baddeleyite-type hafnium oxide, point defect W_Hf, charge -1, spin 3/2, about C1 symmetry, nucleus: Hf with 7 O at 2.04 to 2.24 Å, 3.41 Å from the atom with the most spin / r2SCAN on HSE06 geometries / spin-up minus spin-down electron count in the atom's Voronoi cell 0.007 electrons
diamond cubic Si [Fd-3m], Al on Si's site next to S on Si's site, charge 0, spin 1/2, about Cs symmetry, nucleus: Si with 1 S at 2.30 Å and 3 Si at 2.34 to 2.38 Å, 4.16 Å from the atom with the most spin, mean of 2 alike / r2SCAN on HSE06 geometries / spin-up minus spin-down electron count in the atom's Voronoi cell 0.044 electrons
4H-silicon carbide, V_Si-F_i complex, 4H polytype, charge 0, spin 3/2, on the hexagonal site of Si, about Cs symmetry, nucleus: C with 4 Si at 1.87 to 1.89 Å, 2.86 Å from the atom with the most spin, mean of 2 alike / r2SCAN on HSE06 geometries (remark: a state with opposed spins is lower; not HSE06's ground state) / spin-up minus spin-down electron count in the atom's Voronoi cell 0.043 electrons